unpassivated clean GaN(112̄0) surface, neutral As atom on N's site, 1.14 nm² cell
functional: r2SCAN+rVV10
remark: this method missed its lab check
segregation energy from the fifth atomic layer to the top atomic layer (negative if favourable): -3.50 eV
segregation energy from the fifth atomic layer to the second atomic layer (negative if favourable): -0.60 eV
segregation energy from the fifth atomic layer to the third atomic layer (negative if favourable): -0.31 eV
segregation energy from the fifth atomic layer to the fourth atomic layer (negative if favourable): -0.08 eV

bare A face of GaAs(111) reconstructed with 2×2 periodicity, neutral B atom on Ga's site, 1.66 nm² cell
functional: HSE06-D3(BJ)//r2SCAN+rVV10
remark: r2SCAN+rVV10 missed its lab check
segregation energy from the fifth atomic layer to the top atomic layer (negative if favourable): 0.00 eV
segregation energy from the fifth atomic layer to the third atomic layer (negative if favourable): -0.14 eV